Compound  Space group  System  Functional  Work function Φ [eV]
rhombohedral Ba2Rh2Zn  R-3m  (11-20) facet, thickness t = 8.9 Å  DFT (LDA)  1.69